Crystal, Space group, System, Theory, Remark, Result
MoRu3Si2 (molybdenum ruthenium silicide), P4/mmm, "(101) surface, 11.0 Å film", MS1, -, mean density of states in a window of roughly ±0.2 eV centred on EF 0.570 states/eV per atom
intermetallic MgCu2In, Fm-3m, -, r2SCAN+SOC, -, mean density of states in a window of roughly ±0.2 eV centred on EF 0.204 states/eV per atom; mean Fermi velocity ⟨vF⟩ 13.00 10⁵ m/s
Pd5Se2 (palladium selenide), C2/c, "(001) surface, 10.9 Å film", PBEsol, -, mean density of states in a window of roughly ±0.2 eV centred on EF 0.530 states/eV per atom
W2MoCrN4 (tungsten molybdenum chromium nitride), P-6m2, -, r2SCAN, -, mean density of states in a window of roughly ±0.2 eV centred on EF 0.487 states/eV per atom
intermetallic MoIr (110) surface, P4/mmm, 3.9 Å film, LDA, doubtful, mean density of states in a window of roughly ±0.2 eV centred on EF 1.038 states/eV per atom
MnCoSe2 (manganese cobalt selenide), P-4m2, "ultrathin sheet, 1 layer", MVS, -, mean density of states in a window of roughly ±0.2 eV centred on EF 0.671 states/eV per atom; spin polarisation of the electronic states near the Fermi level -21.38 %; largest local magnetic moment (spin contribution) 3.886 μB
intermetallic ZrPdSn (010) surface, Pnma, 4.5 Å film, PBEsol, -, mean density of states in a window of roughly ±0.2 eV centred on EF 0.815 states/eV per atom
Ti4AlSb (titanium aluminum antimonide), C2/m, -, vdW-DF2, -, mean density of states in a window of roughly ±0.2 eV centred on EF 0.901 states/eV per atom
Ta2NiGe, P21/m, "(100) surface, 9.6 Å film", r2SCAN, -, mean density of states in a window of roughly ±0.2 eV centred on EF 0.733 states/eV per atom
intermetallic YRuZn2, I4/mmm, -, HSE06, -, mean density of states in a window of roughly ±0.2 eV centred on EF 0.285 states/eV per atom; mean Fermi velocity ⟨vF⟩ 7.698 10⁵ m/s
intermetallic SrMgGa4 (11-20) surface, P-6m2, 11.0 Å film, r2SCAN, -, mean density of states in a window of roughly ±0.2 eV centred on EF 0.429 states/eV per atom
YMn2Si (yttrium manganese silicide), R3m, "(11-20) surface, 11.5 Å film", vdW-DF2, -, mean density of states in a window of roughly ±0.2 eV centred on EF 0.859 states/eV per atom; spin polarisation of the electronic states near the Fermi level 3.37 %; largest local magnetic moment (spin contribution) 1.719 μB